| crystal | symmetry | system | theory | HSE06 migration barrier of interstitial Li along the lowest-energy path [eV] |
|---|---|---|---|---|
| FeAs2O6 | P-31m | ion: Li, by: interstitial, directions: 1 | a search for hops corrected in HSE06 (with a learned potential, which alone relaxed some or all structures) | 0.872 |
| CrTiSbO₆ | P4₂nm | ion: Li, by: interstitial, directions: 1 | HSE06 (on a learned potential's structures, which DFT didn't relax again where its forces were small, with any size correction from that potential's own relaxations, and in HSE06's lattice) | 0.697 |
| HfMoN₂ | Pnma | ion: Li, by: interstitial, directions: 1 | a search for hops corrected in HSE06 (with a learned potential, which alone relaxed some or all structures) | 0.899 |